Computed values

According to r2SCAN meta-GGA, LaVOTe2 (space group No. 12) has a D_calc of 6.64 g/cm³. According to r2SCAN+rVV10, Sr2OSe (space group P4/nmm) (remark: elastically unstable) has a D_calc of 4.59 g/cm³. According to r2SCAN meta-GGA, La2Pd5Sn2 (space group P4/mmm) has a D_calc of 9.09 g/cm³. According to r2SCAN meta-GGA, Ti4MoCu (space group No. 123) has a D_calc of 6.18 g/cm³. At the r2SCAN+rVV10 level, BaCaMnS3 (space group Cmcm) (remark: elastically unstable) shows a D_calc of 3.70 g/cm³. At the r2SCAN+rVV10 level, C16H16Au2Cl4CuN10 (space group C2/m) shows a D_calc of 2.45 g/cm³. According to r2SCAN meta-GGA, Ba2MnPd4As3 (space group P-4m2) has a D_calc of 7.73 g/cm³. According to r2SCAN meta-GGA, LaCu2SnSb (space group No. 129) has a D_calc of 7.82 g/cm³.